First-principles data

When a neutral Ga-on-Al antisite (site 2 of 3) in GaAl3O6 (space group R3) (40-atom cell) is calculated with DFT (PBE), the mean radial shift ⟨Δr⟩ of the defect's first neighbours (negative if inward) is 0.058 Å and the max. displacement of host atoms is 0.074 Å.